DFT results

Formula; Symmetry; System; Theory; Result; experiment
BLiO2; P21; -; the Bethe-Salpeter equation (on r2SCAN's bands); "binding energy of the lowest singlet exciton by the Bethe-Salpeter equation 1.898 eV; height of the first bright exciton above the lowest singlet 772 meV; separation of the lowest singlet from the first that isn't dark 284 meV; total oscillator strength of the first bright exciton 1.31 per nm³; best-polarised oscillator strength of the first bright exciton 3.9 per nm³; height of the lowest singlet exciton above the lowest triplet 194.7 meV"; -
Mg4O5Zn; R-3m; -; the Bethe-Salpeter equation (on r2SCAN's bands); "binding energy of the lowest singlet exciton by the Bethe-Salpeter equation 0.673 eV; height of the first bright exciton above the lowest singlet 609 meV; height of the lowest singlet exciton above the lowest triplet 103.6 meV"; -
FLi; Fm-3m; -; the Bethe-Salpeter equation (on r2SCAN's bands); "binding energy of the lowest singlet exciton by the Bethe-Salpeter equation 2.342 eV; height of the first bright exciton above the lowest singlet 0.000 meV; separation of the lowest singlet from the first that isn't dark 0.000 meV; total oscillator strength of the first bright exciton 28.92 per nm³; best-polarised oscillator strength of the first bright exciton 28.9 per nm³; height of the lowest singlet exciton above the lowest triplet 393.9 meV"; exciton binding energy = 1800 meV
B2CsO6Ta; Pmn21; gap: HSE06; the Bethe-Salpeter equation (on r2SCAN's bands); "binding energy of the lowest singlet exciton by the Bethe-Salpeter equation 0.968 eV; height of the first bright exciton above the lowest singlet 216 meV; total oscillator strength of the first bright exciton 0.20 per nm³; best-polarised oscillator strength of the first bright exciton 0.6 per nm³; height of the lowest singlet exciton above the lowest triplet 257.6 meV"; -